Relaxed structures from a DFT study of randomly placed Ag atoms on Al sites in CuAl2 (I4/mcm); 6.2 per 100 lattice sites, or 9% of the Al sites

They can include metastable forms, forms that only their symmetry keeps from distorting, and reference structures, such as a clean host or a free molecule. Many lattices were held, and may come from another functional. Learned potentials proposed many of the starting structures, and made any amorphous part.

A periodic cell (13 Ag, 127 Al and 70 Cu atoms), relaxed in PBEsol with the lattice free:
210
Lattice="-12.0897 -5.9819 4.6902 -6.0896 12.0383 -4.7082 -3.0536 -9.1192 -11.9856" pbc="T T T"
Cu -9.112 3.001 -15.506
Al -8.131 -1.083 -14.331
Ag -10.008 0.798 -14.308
Cu -9.136 -3.091 -13.155
Cu -12.222 -0.13 -13.136
Cu -9.112 3.021 -13.114
Al -4.031 -7.052 -11.996
Al -8.075 -5.062 -11.964
Al -11.199 -4.059 -11.963
Al -17.268 -4.014 -11.994
Al -5.108 -4.009 -11.957
Al -13.143 -2.15 -11.963
Al -19.166 -2.096 -11.991
Al -16.155 -0.997 -11.982
Al -10.095 -1.009 -11.989
Al -14.219 0.882 -11.951
Al -11.178 1.961 -11.985
Al -14.229 -5.117 -11.94
Al -7.04 -2.113 -11.941
Al -8.205 0.926 -11.94
Cu -9.037 -9.163 -10.806
Cu -18.197 -6.071 -10.818
Cu -12.172 -6.125 -10.804
Cu -6.072 -6.074 -10.781
Cu -9.114 -3.06 -10.779
Cu -15.259 -3.037 -10.793
Cu -12.155 -0.067 -10.764
Cu -6.167 -0.028 -10.742
Cu -9.151 2.977 -10.736
Al -13.051 -10.019 -9.654
Al -11.104 -8.137 -9.673
Al -10.07 -11.146 -9.644
Al -6.992 -10.081 -9.614
Al -17.174 -8.08 -9.582
Al -5.102 -8.135 -9.594
Al -8.13 -7.053 -9.615
Al -14.196 -7.027 -9.61
Al -16.146 -5.105 -9.599
Al -10.075 -5.147 -9.614
Al -4.024 -5.118 -9.572
Al -19.18 -3.986 -9.624
Al -7.022 -3.979 -9.58
Ag -13.017 -3.911 -9.601
Al -17.279 -2.083 -9.599
Al -11.121 -2.072 -9.587
Al -5.094 -2.08 -9.614
Al -14.247 -1.018 -9.595
Al -16.146 0.896 -9.58
Al -13.097 2.003 -9.555
Al -8.178 -0.988 -9.548
Al -10.112 0.934 -9.533
Al -7.08 2.006 -9.548
Al -11.196 3.942 -9.516
Al -8.183 5.052 -9.53
Cu -12.131 -12.084 -8.466
Cu -15.11 -9.136 -8.46
Cu -9.071 -9.1 -8.433
Cu -12.093 -6.136 -8.421
Cu -6.081 -6.06 -8.401
Cu -18.258 -6.019 -8.441
Cu -9.109 -3.063 -8.398
Cu -15.255 -3.027 -8.4
Cu -12.199 -0.129 -8.39
Cu -18.216 -0.026 -8.402
Cu -6.092 -0.05 -8.365
Cu -15.213 2.914 -8.385
Cu -9.063 3.02 -8.359
Cu -6.127 6 -8.308
Al -14.181 -11.151 -7.259
Al -11.146 -10.026 -7.261
Al -10.041 -7.046 -7.25
Ag -15.999 -6.881 -7.264
Al -13.081 -8.142 -7.25
Al -7 -8.143 -7.218
Al -4.014 -7.006 -7.219
Al -8.148 -5.123 -7.223
Al -2.091 -5.114 -7.182
Al -14.091 -5.008 -7.218
Al -17.269 -3.997 -7.233
Al -11.187 -4.044 -7.218
Al -5.146 -3.966 -7.189
Al -19.164 -2.067 -7.221
Al -13.153 -2.146 -7.198
Al -16.156 -0.958 -7.214
Al -10.066 -0.969 -7.191
Al -3.97 -0.98 -7.213
Al -14.207 0.914 -7.191
Al -17.262 2.02 -7.202
Ag -11.206 2.019 -7.214
Ag -13.139 3.995 -7.153
Al -7.086 -2.06 -7.125
Al -8.105 0.959 -7.102
Al -5.15 2.013 -7.141
Al -7.06 3.953 -7.125
Al -10.137 5.028 -7.095
Al -8.177 6.941 -7.113
Cu -12.115 -12.073 -6.084
Cu -15.112 -9.109 -6.064
Cu -9.067 -9.097 -6.057
Cu -12.082 -6.135 -6.043
Cu -6.073 -6.045 -6.023
Cu -9.143 -3.095 -6.025
Cu -15.254 -2.997 -6.024
Cu -3.055 -3.04 -5.991
Cu -12.194 -0.118 -5.996
Cu -5.952 -0.079 -5.992
Cu -18.207 -0.013 -6.009
Cu -15.235 2.927 -5.976
Cu -9.09 3.053 -5.968
Cu -12.137 6.142 -5.951
Cu -6.106 6.018 -5.92
Cu -9.092 9.024 -5.922
Al -14.18 -12.979 -4.907
Al -13.078 -10.015 -4.882
Al -11.128 -8.157 -4.866
Al -14.185 -6.998 -4.874
Al -16.125 -5.082 -4.867
Al -8.085 -7.053 -4.815
Al -10.036 -5.174 -4.834
Al -3.99 -5.088 -4.83
Al -7.065 -3.962 -4.83
Ag -13.037 -3.931 -4.82
Al -17.276 -2.056 -4.82
Al -11.116 -2.065 -4.814
Al -5.089 -2.086 -4.769
Al -14.231 -0.981 -4.805
Ag -8.245 -0.796 -4.776
Al -16.153 0.941 -4.783
Al -3.936 0.957 -4.782
Al -10.185 1.067 -4.847
Al -13.214 1.913 -4.766
Al -19.16 2.052 -4.828
Ag -6.963 2.051 -4.775
Ag -11.377 3.833 -4.779
Al -17.229 3.926 -4.781
Al -14.171 5.019 -4.822
Al -5.129 3.987 -4.726
Al -8.165 5.038 -4.744
Al -10.087 6.956 -4.727
Al -7.061 8.073 -4.714
Cu -15.155 -9.049 -3.682
Cu -12.09 -6.131 -3.657
Cu -6.011 -5.962 -3.653
Cu -9.179 -3.117 -3.635
Cu -15.241 -3.001 -3.634
Cu -3.001 -3.034 -3.606
Cu -12.068 -0.08 -3.608
Cu -5.898 -0.017 -3.585
Cu -15.199 3.046 -3.592
Cu -9.127 2.999 -3.561
Cu -3.09 3.066 -3.556
Cu -12.196 6.081 -3.564
Cu -6.093 6.013 -3.541
Cu -9.162 8.987 -3.539
Al -13.085 -8.12 -2.486
Al -10.014 -7.043 -2.477
Al -14.146 -5.026 -2.457
Al -11.195 -4.038 -2.451
Ag -6.957 -2.171 -2.463
Al -16.185 -0.96 -2.458
Al -8.111 -5.085 -2.44
Al -5.017 -3.984 -2.438
Al -13.117 -2.081 -2.43
Al -0.963 -2.063 -2.378
Al -9.952 -0.972 -2.437
Al -3.901 -0.941 -2.406
Ag -14.256 0.862 -2.372
Al -8.006 0.966 -2.384
Al -2.022 1.002 -2.444
Al -11.179 2.039 -2.402
Al -17.237 2.082 -2.408
Al -5.097 2.057 -2.371
Al -7.065 3.947 -2.369
Al -13.116 3.97 -2.391
Al -10.13 5.042 -2.425
Al -16.123 5.099 -2.412
Al -3.971 5.13 -2.366
Al -8.178 6.947 -2.352
Al -14.214 7.001 -2.361
Al -11.214 8.091 -2.363
Cu -12.068 -6.11 -1.285
Cu -15.22 -2.945 -1.261
Cu -9.155 -3.07 -1.242
Cu -12.015 -0.037 -1.23
Cu -5.929 -0.022 -1.203
Cu -9.158 3.035 -1.201
Cu -3.021 3.032 -1.182
Cu -15.198 3.092 -1.203
Cu -12.142 6.03 -1.185
Al -14.131 -6.973 -0.098
Al -10.019 -5.112 -0.065
Ag -12.987 -3.87 -0.122
Al -7.045 -3.921 -0.067
Al -8.027 -0.99 -0.112
Al -14.169 -0.912 -0.057
Al -16.112 0.993 -0.062
Al -13.094 2.062 -0.069
Al -5.062 -2.074 -0.032
Al -11.092 -2.015 -0.031
Al -2.028 -0.98 0.044
Al -9.979 0.939 -0.027
Al -3.934 0.945 0.016
Ag -6.896 2.177 -0.019
Al -17.239 4.015 0.001
Cu -12.061 -6.062 1.111
Cu -9.079 -2.996 1.141
Cu -12.095 0.038 1.145
Al -11.153 -3.939 2.3
Al -13.069 -2.013 2.315
Cu -12.096 -5.976 3.498

A periodic cell (13 Ag, 127 Al and 70 Cu atoms), relaxed in PBEsol with the lattice free:
210
Lattice="-2.9436 -3.0015 -11.8024 -3.039 -15.1861 2.4312 -15.1527 3.0339 2.4625" pbc="T T T"
Cu -5.905 -6.023 -10.598
Cu -8.947 -3.054 -10.591
Cu -2.969 -3.028 -10.624
Al -6.949 -10.021 -9.38
Al -11.011 -8.052 -9.387
Al -5.005 -8.092 -9.421
Ag -8.147 -6.909 -9.401
Al -3.879 -5.09 -9.415
Al -10.005 -5.025 -9.395
Al -6.921 -4.01 -9.409
Ag -11.17 -2.097 -9.387
Al -5.057 -2.06 -9.448
Al -14.129 -0.894 -9.378
Al -6.952 -16.112 -9.346
Al -8.017 -13.116 -9.324
Al -9.957 -11.214 -9.342
Al -13.017 -3.993 -9.346
Cu -2.984 -3.012 -8.251
Cu -9.085 -15.203 -8.183
Cu -12.021 -12.18 -8.159
Cu -5.958 -12.049 -8.213
Cu -9.056 -9.143 -8.181
Cu -15.053 -8.984 -8.15
Cu -12.031 -6.037 -8.176
Cu -5.91 -6.021 -8.215
Cu -15.063 -2.979 -8.165
Cu -8.958 -3.048 -8.21
Cu -18.072 -6.024 -8.139
Al -6.998 -8.077 -7.081
Al -5.068 -3.96 -7.052
Al -10.022 -0.958 -7.08
Al -11.152 -16.153 -6.988
Ag -6.874 -14.283 -6.997
Al -13.048 -14.189 -6.963
Al -9.983 -13.106 -6.991
Al -8.064 -11.18 -7.014
Al -14.094 -11.089 -7.046
Al -11.128 -10.056 -7.002
Ag -17.276 -9.955 -6.967
Al -5.061 -9.991 -7.045
Al -9.956 -7.014 -6.991
Al -3.913 -7.022 -7.014
Al -14.109 -5.072 -6.973
Al -8.04 -5.093 -7.034
Al -17.123 -3.971 -6.974
Al -11.079 -3.941 -7.024
Al -13.001 -2.001 -7.011
Al -6.975 -2.049 -7.017
Al -16.038 -0.915 -6.972
Al -19.108 -14.215 -6.941
Al -16.07 -12.998 -6.937
Al -20.208 -11.152 -6.932
Al -13.019 -8.078 -6.926
Al -19.098 -8.038 -6.941
Al -16.012 -6.986 -6.934
Cu -6.012 -6.052 -5.852
Cu -3.012 -3.028 -5.888
Cu -9.124 -15.207 -5.815
Cu -15.144 -15.062 -5.758
Cu -18.185 -12.17 -5.751
Cu -12.082 -12.117 -5.802
Cu -5.972 -12.056 -5.843
Cu -15.065 -9.097 -5.784
Cu -9.043 -9.095 -5.827
Cu -18.105 -6.022 -5.77
Cu -11.991 -6.002 -5.821
Cu -15.075 -2.985 -5.801
Cu -9.028 -3.011 -5.847
Cu -12.065 0.061 -5.826
Al -5.124 -14.192 -4.679
Al -8.087 -13.111 -4.721
Al -3.919 -11.23 -4.67
Al -5.066 -8.175 -4.709
Al -11.127 -8.118 -4.654
Al -8.053 -7.038 -4.658
Al -3.985 -5.072 -4.704
Al -11.096 -2.027 -4.679
Al -7.024 -16.133 -4.629
Al -17.182 -14.17 -4.559
Al -11.159 -14.217 -4.635
Al -20.174 -13.148 -4.555
Al -14.18 -13.038 -4.599
Al -10.004 -11.174 -4.632
Al -16.127 -11.135 -4.631
Al -6.994 -10.059 -4.647
Al -19.075 -10.047 -4.565
Al -13.049 -10.045 -4.613
Al -17.143 -8.136 -4.622
Ag -14.261 -6.876 -4.579
Al -9.936 -5.083 -4.649
Al -12.996 -3.964 -4.635
Al -6.996 -4.004 -4.603
Al -17.155 -2.051 -4.609
Al -5.089 -2.035 -4.648
Al -8.067 -0.973 -4.628
Al -14.126 -0.9 -4.619
Al -16.078 0.978 -4.612
Al -16.13 -4.985 -4.535
Cu -9.082 -15.153 -3.456
Cu -6.054 -12.133 -3.481
Cu -3.017 -9.186 -3.502
Cu -9.063 -9.094 -3.468
Cu -5.964 -6.139 -3.493
Cu -11.996 -6.025 -3.452
Cu -3.004 -3.058 -3.53
Cu -9.118 -2.982 -3.482
Cu -12.01 -0.002 -3.466
Cu -18.155 -12.121 -3.381
Cu -12.098 -12.129 -3.44
Cu -15.145 -9.16 -3.413
Cu -18.159 -6.13 -3.409
Cu -15.021 -2.962 -3.444
Al -0.96 -2.09 -2.369
Al -5.172 -16.146 -2.288
Al -7.048 -14.178 -2.292
Al -10.027 -13.062 -2.277
Al -3.994 -13.08 -2.294
Al -8.112 -11.163 -2.29
Al -5.072 -10.092 -2.301
Al -11.157 -10.03 -2.281
Al -6.979 -8.168 -2.287
Al -13.067 -8.104 -2.318
Al -3.972 -7.144 -2.324
Ag -2.107 -5.284 -2.33
Ag -8.155 -5.177 -2.297
Al -14.128 -5.103 -2.286
Al -4.973 -4.129 -2.3
Al -11.121 -3.994 -2.281
Ag -6.818 -2.217 -2.3
Al -12.991 -2.024 -2.277
Al -9.972 -0.933 -2.275
Ag -3.947 -0.882 -2.336
Ag -14.239 0.91 -2.266
Al -13.013 -14.214 -2.239
Al -14.194 -11.186 -2.232
Al -17.153 -10.118 -2.164
Al -10.044 -7.064 -2.247
Al -16.069 -7.037 -2.24
Ag -17.25 -3.898 -2.224
Al -16.116 -1.035 -2.171
Al -16.131 -13.098 -2.139
Cu -9.123 -15.07 -1.093
Cu -12.104 -12.097 -1.072
Cu -6.061 -12.132 -1.11
Cu -15.083 -9.072 -1.056
Cu -9.077 -9.109 -1.099
Cu -2.978 -9.141 -1.134
Cu -12.083 -6.081 -1.082
Cu -5.962 -6.146 -1.109
Cu -2.995 -3.074 -1.145
Cu -14.963 -3.047 -1.072
Cu -9.125 -3.008 -1.096
Cu -12.013 -0.009 -1.084
Cu -6.093 0.113 -1.136
Cu -18.306 -12.116 -1.025
Al -2.037 -7.028 0.009
Al -6.998 -4.032 0.014
Al -0.941 -4.039 -0.039
Al -5.083 -2.084 -0.013
Al -8.082 -0.972 0.008
Al -2.085 -0.984 -0.003
Al -11.153 -14.163 0.116
Al -5.115 -14.178 0.079
Al -14.096 -13.164 0.136
Al -8.128 -13.071 0.089
Al -10.049 -11.169 0.104
Al -3.978 -11.188 0.077
Al -7.006 -10.087 0.086
Al -13.037 -10.021 0.138
Al -17.177 -8.174 0.125
Al -5.085 -8.196 0.063
Al -8.119 -7.055 0.073
Al -14.153 -7.023 0.096
Al -16.088 -5.083 0.07
Al -10.022 -5.117 0.102
Al -3.982 -5.098 0.125
Al -12.998 -4.008 0.117
Al -11.133 -2.056 0.084
Al -14.138 -0.961 0.096
Al -10.002 0.989 0.102
Ag -16.026 -11.336 0.163
Al -11.115 -8.121 0.154
Cu -3.028 -9.102 1.228
Cu -6.081 -6.152 1.243
Cu -12.11 -12.112 1.311
Cu -6.052 -12.142 1.261
Cu -9.049 -9.181 1.268
Cu -15.104 -9.053 1.315
Cu -12.15 -6.05 1.284
Cu -15.04 -3.083 1.304
Cu -9.075 -3.026 1.254
Cu -12.104 0.024 1.271
Cu -18.318 -12.121 1.351
Al -7.031 -14.236 2.437
Al -8.152 -11.229 2.443
Al -17.221 -10.108 2.448
Ag -9.914 -6.939 2.44
Al -14.195 0.953 2.432
Al -16.161 -13.121 2.461
Al -14.239 -11.187 2.466
Al -11.169 -10.034 2.469
Al -16.093 -7.047 2.519
Al -14.188 -5.12 2.493
Al -11.145 -3.99 2.459
Al -13.048 -2.061 2.479
Al -10.102 -13.12 2.558
Al -13.096 -8.091 2.553
Cu -18.212 -12.155 3.705
Cu -12.198 -12.05 3.67
Cu -15.225 -9.183 3.671

A periodic cell (13 Ag, 127 Al and 70 Cu atoms), relaxed in PBEsol with the lattice free:
210
Lattice="12.0862 -6.058 0.008 -2.9869 -9.0338 11.8963 -3.0311 -9.09 -11.9494" pbc="T T T"
Cu -2.953 -9.047 -10.746
Al 7.034 -14.17 -9.566
Al 3.97 -13.057 -9.552
Al 2.062 -11.155 -9.563
Al -0.937 -10.025 -9.576
Cu 3.031 -15.133 -8.378
Cu 0.001 -12.101 -8.377
Cu 6.045 -12.113 -8.368
Cu -2.999 -9.054 -8.371
Cu 3.021 -9.1 -8.355
Al 7.025 -16.059 -7.181
Al -0.948 -14.177 -7.197
Al 5.088 -14.173 -7.188
Al 2.051 -13.082 -7.181
Al 8.107 -13.057 -7.168
Al 3.969 -11.175 -7.181
Al -1.993 -11.058 -7.183
Al 7.001 -10.058 -7.169
Al 0.958 -10.035 -7.177
Al -0.935 -8.105 -7.16
Cu 6.088 -18.07 -5.989
Cu 3.032 -15.143 -6.006
Cu 0.013 -12.108 -5.996
Cu 6.035 -12.126 -5.983
Cu 3.057 -9.124 -5.976
Cu -3.007 -9.036 -5.991
Cu -0.049 -5.995 -5.976
Al 7.068 -20.197 -4.884
Al 2.041 -17.159 -4.81
Al 8.165 -17.159 -4.817
Al -0.909 -16.096 -4.819
Al 0.982 -14.156 -4.766
Al 7.018 -14.147 -4.751
Al -2.046 -13.067 -4.825
Al 3.938 -13.093 -4.817
Al 2.042 -11.133 -4.795
Al 5.108 -10.057 -4.809
Al 7.012 -8.123 -4.771
Al -2.094 -6.963 -4.804
Al 3.944 -7.038 -4.779
Al -0.967 -3.924 -4.816
Al 5.102 -16.102 -4.741
Al 8.043 -11.11 -4.739
Al -1.027 -10.095 -4.734
Ag 0.836 -8.21 -4.721
Cu 6.202 -18.16 -3.619
Cu 3.028 -15.159 -3.623
Cu -2.913 -15.117 -3.634
Cu 9.064 -15.069 -3.601
Cu 5.911 -12.15 -3.609
Cu -0.002 -12.095 -3.617
Cu 3.092 -9.134 -3.593
Cu 9.102 -9.016 -3.592
Cu -0.099 -5.94 -3.589
Al 5.015 -20.119 -2.498
Al 2.023 -19.194 -2.453
Ag -5.172 -15.929 -2.465
Ag 3.942 -17.366 -2.425
Al -2.023 -17.18 -2.425
Al 0.993 -16.108 -2.413
Al 7.053 -16.098 -2.398
Al 5.053 -14.217 -2.42
Al -0.89 -14.149 -2.416
Al -3.994 -13.195 -2.43
Ag 2.175 -12.968 -2.404
Ag 8.188 -12.84 -2.401
Ag -2.214 -11.23 -2.412
Al 4.015 -11.077 -2.376
Al 10.067 -11 -2.387
Ag 6.928 -10.011 -2.381
Al -0.934 -8.078 -2.407
Al 5.078 -8.073 -2.392
Al 8.103 -7.01 -2.395
Ag 2.137 -6.882 -2.45
Al 4.025 -5.027 -2.376
Al 0.943 -3.96 -2.379
Al 1.036 -10.076 -2.343
Al 11.122 -8.094 -2.343
Cu 3.051 -21.167 -1.234
Cu 0.03 -18.162 -1.24
Cu 6.153 -18.209 -1.212
Cu 3.033 -15.192 -1.211
Cu -2.918 -15.117 -1.229
Cu 9.091 -15.068 -1.199
Cu 5.927 -12.164 -1.188
Cu -0.034 -12.107 -1.207
Cu 9.081 -9.061 -1.18
Cu 3.112 -9.035 -1.194
Cu -0.066 -5.998 -1.191
Cu 6.05 -6.049 -1.19
Cu 3.012 -3.007 -1.191
Al 5.128 -22.135 -0.058
Al -2.036 -19.078 -0.059
Al -3.934 -17.148 -0.09
Al 5.098 -16.139 -0.072
Al 7.014 -14.183 -0.066
Al 0.989 -14.15 -0.067
Al -0.92 -10.019 -0.065
Al 1.016 -8.072 -0.077
Al 0.986 -20.209 -0.031
Al 7.06 -20.24 -0.013
Al 4.037 -19.111 -0.043
Al 2.096 -17.218 -0.031
Al 8.148 -17.165 -0.009
Al -0.914 -16.089 -0.04
Al 3.987 -13.178 -0.01
Al -2.053 -13.055 -0.038
Ag 2.199 -11.243 0.018
Al 8.029 -11.123 0.017
Al 5.117 -10.052 0.021
Al 7.049 -8.106 0.013
Al -2.094 -6.96 0.012
Al 3.977 -6.954 -0.014
Ag 9.904 -6.853 0.023
Al 2.036 -5.062 -0.015
Al 8.027 -5.001 0.006
Al -0.967 -3.958 0.022
Al 5.083 -3.973 0.007
Al 0.961 -2.037 0.015
Cu 0.029 -18.137 1.148
Cu 3.07 -21.144 1.151
Cu 6.082 -18.153 1.159
Cu 3.027 -15.164 1.176
Cu -2.971 -15.113 1.156
Cu 6.002 -12.201 1.181
Cu -0.043 -12.125 1.174
Cu -2.994 -9.051 1.17
Cu 9.096 -9.106 1.201
Cu 3.076 -9.009 1.182
Cu -0.003 -6.045 1.178
Cu 6.048 -6.036 1.194
Cu 3.022 -3.011 1.192
Al 2.093 -19.092 2.329
Al 0.966 -16.085 2.349
Al -5.031 -16.043 2.324
Al -3.939 -13.039 2.343
Al 1.006 -10.061 2.303
Al -0.907 -8.14 2.345
Al 11.14 -8.079 2.35
Al 5.132 -20.206 2.353
Al -2.02 -17.157 2.357
Al 4.012 -17.195 2.353
Al 7.032 -16.082 2.357
Al -0.927 -14.167 2.362
Al 5.086 -14.226 2.387
Al 2.044 -13.08 2.354
Al 8.116 -13.03 2.371
Al 3.976 -11.158 2.382
Al -2.038 -11.108 2.362
Ag 6.894 -9.962 2.382
Al 5.07 -8.056 2.371
Al 2.087 -7.001 2.362
Al 8.139 -7 2.369
Al 3.983 -5.078 2.372
Al 0.951 -3.98 2.386
Al 10.054 -11.094 2.461
Cu 6.079 -18.136 3.54
Cu -2.994 -15.09 3.542
Cu -2.995 -9.04 3.544
Cu 0.051 -6.117 3.549
Cu 3.01 -15.13 3.554
Cu 6.018 -12.177 3.57
Cu 0.012 -12.1 3.551
Cu 3.046 -9.081 3.559
Cu 9.09 -8.991 3.582
Al 7.018 -20.182 4.735
Al 2.093 -17.188 4.739
Al 8.134 -17.16 4.738
Al 5.098 -16.075 4.736
Al 3.956 -13.059 4.748
Al -2.051 -13.024 4.731
Al 2.056 -11.122 4.735
Al -0.94 -10.024 4.737
Al 0.982 -8.154 4.747
Ag -0.788 -3.874 4.746
Al -0.982 -16.102 4.796
Al 0.936 -14.182 4.765
Al 7.023 -14.173 4.757
Al 8.089 -11.067 4.758
Al 5.118 -10.065 4.758
Al 7.019 -8.121 4.767
Al -2.047 -6.955 4.75
Al 3.987 -6.998 4.757
Cu 6.06 -18.122 5.922
Cu 3.024 -15.122 5.936
Cu 6.03 -12.156 5.94
Cu 0.008 -12.088 5.936
Cu 3.049 -9.077 5.936
Cu -2.987 -9.029 5.918
Cu 0.063 -6.113 5.943
Al 7.039 -16.05 7.108
Al 5.088 -14.179 7.138
Al -0.968 -14.139 7.132
Al 2.07 -13.044 7.108
Al 8.137 -13.021 7.122
Al 3.992 -11.159 7.123
Al -2.031 -11.088 7.121
Al 0.971 -10.01 7.13
Ag 6.939 -9.936 7.12
Al -0.946 -8.088 7.174
Cu 3.039 -15.092 8.317
Cu 9.064 -15.133 8.31
Cu 6.038 -12.166 8.328
Cu 0.017 -12.06 8.316
Cu 3.044 -9.075 8.317
Al 7.074 -14.142 9.538
Al 3.982 -13.016 9.505
Al 2.083 -11.114 9.505
Al -0.938 -9.989 9.496
Cu -2.945 -9.05 10.704
